Within r²SCAN+U, V₂CrO₆ (space group No. 5) is found to have a mean electron mass of 3.40 electron masses. Within HSE06 hybrid DFT, Pr₃Si₂S₈Cl (space group No. 15) (remark: 4f levels left out) is found to have a computed least direct gap of 3.77 eV. CrScO₂Br₂ (space group No. 25) was studied in r²SCAN+U+rVV10, where its site moments (Cr) equals 2.51 μB. Ga₇Au₄La₃ (space group No. 12) was studied in r2SCAN meta-GGA, where its electrons per atom (filled shells, La 5d) equals 2.2, its band centre from the Fermi level (filled shells, La 5d) equals -2.68 eV, its electrons per atom (filled shells, La 4f) equals 0.2, its band centre from the Fermi level (filled shells, La 4f) equals -1.95 eV, its electrons per atom (filled shells, Au 5d) equals 9.5 and its band centre from the Fermi level (filled shells, Au 5d) equals -5.22 eV. SnHf₆Sb₂ (space group No. 189) was studied in r2SCAN meta-GGA, where its resistivity times mean free path along worst axis equals 59.5 ×10⁻¹⁶ Ω m². Zr3Co7Cu2 (space group R-3m) was studied in r2SCAN meta-GGA, where its states at the Fermi level per eV per atom of its element (Zr 4d) equals 0.62, its states at the Fermi level per eV per atom of its element (Co 3d) equals 0.55 and its states at the Fermi level per eV per atom of its element (Cu 3d) equals 0.082. AlInZr₆ (space group No. 200) was studied in r2SCAN meta-GGA, where its computed band gap equals 0.00 eV. Within r2SCAN meta-GGA, Ni₁₄CrTi (space group No. 123) is found to have a magnetisation of 0.28 T and a spin polarisation at Fermi level of -83 %.